formula	symmetry	case	theory	remark	isotropic hyperfine constant a(²⁹Si) [MHz]	A_dip(²⁹Si) (A∥ = A_iso + 2A_dip) [MHz]
diamond cubic silicon	Fd-3m, no. 227	arsenic interstitial, charge 0, spin 1/2, about Cs symmetry, nucleus: Si with 4 Si at 2.36 Å, 5.29 Å from the atom with the most spin, mean of 2 alike	HSE06	the isotropic part lacks core polarization	-14.9	-1.02
beta-silicon nitride	P63/m, no. 176	substitutional carbon impurity at the silicon site, charge -3, spin 1/2, about C1 symmetry, nucleus: Si with 4 N at 1.71 to 1.74 Å, 2.53 Å from the atom with the most spin	DD-PBE0 on HSE06 geometries	this charge is never the stable one; the isotropic part lacks core polarization	-59.7	-3.64